| Formula | Symmetry | System | Method | Result |
|---|---|---|---|---|
| Pb3Ga3Ge2SbO14 | P321 | neutral Ga-site vacancy (VGa), 46-atom simulation cell | DD-r²SCANH | calculated widest gap near the Fermi level 2.159 eV; calculated gap between filled and empty levels 2.005 eV; net spin moment of the cell 1 μB; largest spin moment on one atom 0.252 μB |
| Ca4Ag3Ge | R-3m | neutral Ca-site vacancy (VCa) (8-fold site), 32 atoms per supercell, pure elements as reference | r²SCAN+SOC | formation energy 1.52 eV |